Computed values

Formula  Space group  System  Theory  Result
TaNbInC  P-6m2  -  DFT-HSE06  near-Fermi-level density of states (DOS, window half-width ≈ 0.2 eV) 0.338 states/eV per atom; GH 117.9 GPa; E_Hill 291.8 GPa; second-order elastic constant C11 338.9 GPa; second-order elastic constant C12 84.92 GPa; second-order elastic constant C13 127.0 GPa
TaTiN2  Pmma  -  HSE12+SOC  near-Fermi-level density of states (DOS, window half-width ≈ 0.2 eV) 0.298 states/eV per atom
TiZn3 intermetallic  P63/mmc  -  LDA+SOC  near-Fermi-level density of states (DOS, window half-width ≈ 0.2 eV) 0.510 states/eV per atom
Sc2Co3Ga intermetallic  R-3m  pressure: 10 GPa  r2SCAN+SOC  near-Fermi-level density of states (DOS, window half-width ≈ 0.2 eV) 1.050 states/eV per atom